DFT results

| Crystal | Space group | Case | Functional | Remark | Result |
|---|---|---|---|---|---|
| diffusion of the interstitial H in bulk CsCl-type RuAl | - | - | GGA-PBEsol | not checked against measurements | energy barrier for migration 0.19 eV |
| fcc Ir | - | V_Ir-mediated Cu_Ir diffusion, path: the lowest for long-range travel | GGA-PBEsol | - | diffusion energy barrier 2.41 eV |
| 4H-SiC | - | nitrogen diffusing interstitially, path: the lowest for long-range travel within one plane, charge 0 | HSE | not checked against measurements | diffusion energy barrier 2.55 eV |
| cubic ZrAl3 | Pm-3m | point defect Zr_i | RPBE | the same calculation in r2SCAN missed its lab check on diffusion in compounds | diffusion energy barrier 1.85 eV; diffusion activation energy Q, E_f + E_m, stoichiometric composition at 300 °C 5.00 eV |